PET-OMat-S+D3(BJ) (machine-learned potential) predicts that Ba2CaCdTi2Se8 (space group Pm) (remark: doubtful: the cell and its end members may not have kept one structure) has an energy of mixing from BaCdTiSe4 and BaCaTiSe4 in the P21/m structure of 14.14 meV/atom.